DFT results

Formula	Functional	r(C-I), leaving ligand, reactant geometry [Å]	Total WMBO to the leaving ligand	Relaxed stretching force constant of the bond being broken [N/m]	Q_Bader(L), L = leaving ligand, reactant geometry [e]	Electronic dissociation energy with fragments kept at their geometries in the reactant [kJ/mol]
gas-phase reaction CH2I2 → CH2I + I	PBE0-D3(BJ)	2.122	1.00	213	0.08	271